First-principles data

At the HSE06 level, the nitrogen-vacancy pair (N$_{\mathrm{B}}$–Va$_{\mathrm{B}}$) in h-BN (at the measured lattice, charge +2, C2v symmetry, atom: the other of the defect's two N, with 1 N and 2 B as neighbours) (remark: the defect's name may not fit its relaxed structure) shows a highest single-atom vibrational wavenumber with all other atoms frozen of 1024 cm⁻¹. According to r²SCAN, the beryllium-fluorine pair (Be$_{\mathrm{Si}}$–F$_{\mathrm{i}}$) in 4H-SiC [No. 186] (4H polytype, charge -1, C1 symmetry, atom: the defect's Be, with 1 F and 3 C as neighbours) has a highest single-atom vibrational wavenumber with all other atoms frozen of 760 cm⁻¹, an Einstein-oscillator wavenumber ν̃_E for one atom vibrating along its second-stiffest axis in an otherwise rigid lattice of 602 cm⁻¹ and a single-atom vibrational frequency in the softest direction with all other atoms frozen of 541 cm⁻¹.